HISS gives W_Hf near the amorphous HfO2/WS2 monolayer heterointerface (a-HfO2 side, 2.2 Å from interface 1, site with 7 O nearest neighbors) (remark: one site in one model; a metastable level in HSE06; the defect moves or rebonds away from this site; the same calculation in HSE06 missed its lab check) an energy separation from the monolayer WS2 VBM up to the (0/-1) transition level of 1.90 eV.